First-principles data

At the rVV10 level, trigonal Ge5C7 (P3m1) (biaxially strained by -3% in the (0001) plane, cell otherwise fixed) shows a theoretical band gap of 0.00 eV.
According to WC, SnGe2Si3N8 (C2) (-2% biaxial strain in the (001) plane) (remark: doubtful) has a hole mass (harmonic mean over directions) of 1.237 m_e.